DFT results

WC run on TaNb2N3 [R32] (remark: doubtful: it includes the strain energy of another functional's geometry) finished: ΔE_mix vs. P-6m2 TaN and P-6m2 NbN = -2.713 meV per atom